Simulation summary

Compound & System & Functional & Remark & Result \\
\hline
c-HfO2 (100) slab in vacuum (Fm-3m, 6 cation layers) & after adsorption of 1 H2O per 25 Å² on each of the two surfaces & HSE06 on r2SCAN+rVV10 geometries & not checked against measurements & relative energy of the parent bulk polymorph, referenced to bulk monoclinic P21/c 237.2 meV per cation \\
free-standing (101) slab of polar orthorhombic (Pca21) Hf0.5Zr0.5O2 with 8 cation layers & polar c axis, alternating Hf and Zr planes, 3 O adsorbed as peroxide on each surface per 37 Å² cell & PBEsol on r2SCAN+rVV10 geometries & not checked against measurements & relative energy of the parent bulk polymorph, referenced to bulk monoclinic P21/c 55.2 meV per cation; vacuum-level shift on going from the negatively to the positively polarised face -1.77 eV \\